Simulation summary

According to DFT (PBEsol), CrRb<sub>3</sub>O<sub>3</sub>F<sub>3</sub> (space group R3, no. 146) (remark: without LO-TO splitting) has a highest-frequency Γ mode without LO–TO splitting of 892 1/cm.
According to SCAN+rVV10, ScSbO<sub>4</sub> (space group C2/m, no. 12) has a calculated E<sub>g</sub>^dir of 3.890 eV.
According to RPA@r2SCAN, rubidium niobate (space group R3m, no. 160) (remark: doubtful: it includes the strain energy of another functional's geometry) has a ΔE<sub>f</sub> of -2.64 eV/atom.
At the AM05 level, SnPb<sub>3</sub>S<sub>4</sub> (space group C2/m, no. 12) shows a volume of 25.3 Å^3/atom.